DFT results

| formula | space group | system | theory | remark | result |
|---|---|---|---|---|---|
| Na6H4ClF | C2/m | - | r2SCAN+D3(BJ) | - | minimum optical phonon frequency ω_min at the Γ point (imaginary modes negative) 92.17 cm^-1; average high-frequency dielectric constant 2.606; directionally averaged long-wavelength refractive index 1.614 |
| cubic MgNbCu2 | Fm-3m | - | HSE06 | - | minimum optical phonon frequency ω_min at the Γ point (imaginary modes negative) 136.0 cm^-1 |
| cubic Cs3AsS4 | I-43m | - | PBEsol | - | minimum optical phonon frequency ω_min at the Γ point (imaginary modes negative) 34.87 cm^-1; average high-frequency dielectric constant 3.773; directionally averaged long-wavelength refractive index 1.942; double refraction (n_e − n_o) 0.000 |
| cubic Cu2MnGa | Fm-3m | - | PBEsol | - | minimum optical phonon frequency ω_min at the Γ point (imaginary modes negative) 157.2 cm^-1 |
| trigonal Mn3Co4Sn2 | P-3m1 | - | PET-OMat-S (machine-learned potential) | - | minimum optical phonon frequency ω_min at the Γ point (imaginary modes negative) 88.98 cm^-1 |
| orthorhombic La2CoN3 | Immm | - | HSE06 | - | minimum optical phonon frequency ω_min at the Γ point (imaginary modes negative) 116.8 cm^-1 |
| Ag2HgSiSeTe3 | Cm | - | r2SCAN | - | minimum optical phonon frequency ω_min at the Γ point (imaginary modes negative) 22.18 cm^-1 |
| orthorhombic SrV10O15 | Cmce | uniaxial [010] strain of +2% | MACE-MPA-0 (machine-learned potential) | - | minimum optical phonon frequency ω_min at the Γ point (imaginary modes negative) -195.7 cm^-1 |
| cubic RuIr2Ge | Fm-3m | - | PBEsol | - | minimum optical phonon frequency ω_min at the Γ point (imaginary modes negative) -104.2 cm^-1 |
| hexagonal HoFe3Zn2 | P6/mmm | - | r2SCAN | - | minimum optical phonon frequency ω_min at the Γ point (imaginary modes negative) 49.34 cm^-1 |
| triclinic C6H6N2O2Se | P-1 | - | rVV10 | - | minimum optical phonon frequency ω_min at the Γ point (imaginary modes negative) 45.13 cm^-1 |
| orthorhombic Mn6Cu2In | Immm | - | PBEsol | not the ground state; doubtful | minimum optical phonon frequency ω_min at the Γ point (imaginary modes negative) 124.8 cm^-1 |
| cubic LaNi4Ag | F-43m | - | PBEsol | - | minimum optical phonon frequency ω_min at the Γ point (imaginary modes negative) 109.0 cm^-1 |
| rhombohedral PtCo2CuAl4 | R-3m | - | EAM (force field) | - | minimum optical phonon frequency ω_min at the Γ point (imaginary modes negative) 59.36 cm^-1 |
| PbGe3 | P-4m2 | - | PET-OMat-S (machine-learned potential) | - | minimum optical phonon frequency ω_min at the Γ point (imaginary modes negative) 42.61 cm^-1 |
| tetragonal Ni5PdAl2 | I4/mmm | - | PET-OMat-S (machine-learned potential) | - | minimum optical phonon frequency ω_min at the Γ point (imaginary modes negative) 96.67 cm^-1 |
| monoclinic Pt3Pb3STe5 | Cm | - | PET-OMat-S (machine-learned potential) | - | minimum optical phonon frequency ω_min at the Γ point (imaginary modes negative) 13.21 cm^-1 |
| tetragonal Ti2Rh2In | P4/mbm | - | MACE-MPA-0 (machine-learned potential) | - | minimum optical phonon frequency ω_min at the Γ point (imaginary modes negative) 73.77 cm^-1 |
| hexagonal Ba2TlPCl2 | P-6m2 | uniaxial [1-100] strain of -1.5% | PBEsol | - | minimum optical phonon frequency ω_min at the Γ point (imaginary modes negative) 26.27 cm^-1 |
| tetragonal NbTa8 | I4/mmm | - | PET-OMat-S (machine-learned potential) | - | minimum optical phonon frequency ω_min at the Γ point (imaginary modes negative) 73.48 cm^-1 |
| orthorhombic Hf7NbC2N2 | Pmm2 | - | MACE-MPA-0 (machine-learned potential) | - | minimum optical phonon frequency ω_min at the Γ point (imaginary modes negative) 28.77 cm^-1 |
| monoclinic RhAg2Cu2Al5 | Cm | - | PET-OMat-S (machine-learned potential) | - | minimum optical phonon frequency ω_min at the Γ point (imaginary modes negative) 72.43 cm^-1 |
| α-tetrathiafulvalene (C6H4S4) | - | - | r2SCAN+D3(BJ) | - | minimum optical phonon frequency ω_min at the Γ point (imaginary modes negative) 39.46 cm^-1 |
| CrPt2 | Immm | - | SevenNet-0 (machine-learned potential) | not the ground state; doubtful: it relaxed to a cell whose proportions differ from the given one's by over 8% | minimum optical phonon frequency ω_min at the Γ point (imaginary modes negative) 84.43 cm^-1 |
| tetragonal CO2 | P42/mnm | P = 1.5 GPa | HSE06+D3 | - | minimum optical phonon frequency ω_min at the Γ point (imaginary modes negative) 106.5 cm^-1 |
| orthorhombic NbV2Si6 | C222 | - | PET-OMat-S (machine-learned potential) | - | minimum optical phonon frequency ω_min at the Γ point (imaginary modes negative) 154.7 cm^-1 |
| orthorhombic Cs2MgSi | Cmcm | - | PET-OMat-S (machine-learned potential) | - | minimum optical phonon frequency ω_min at the Γ point (imaginary modes negative) 35.32 cm^-1 |
| monoclinic Y2Mo2C3 | C2/m | - | PET-MAD-S 1.6 (machine-learned potential) | - | minimum optical phonon frequency ω_min at the Γ point (imaginary modes negative) 124.9 cm^-1 |
| Mn2FeSn3 | Cmmm | - | PET-OMat-S (machine-learned potential) | - | minimum optical phonon frequency ω_min at the Γ point (imaginary modes negative) 97.89 cm^-1 |
| tetragonal AgScSiSe4 | I-4 | - | PBEsol | - | minimum optical phonon frequency ω_min at the Γ point (imaginary modes negative) 41.47 cm^-1; average high-frequency dielectric constant 8.233; directionally averaged long-wavelength refractive index 2.869 |
| Ti2W7 | P-3m1 | - | PET-OMat-S (machine-learned potential) | - | minimum optical phonon frequency ω_min at the Γ point (imaginary modes negative) 95.57 cm^-1 |
| tetragonal YLuBi2 | P4/mmm | - | PET-OMat-S (machine-learned potential) | - | minimum optical phonon frequency ω_min at the Γ point (imaginary modes negative) 39.71 cm^-1 |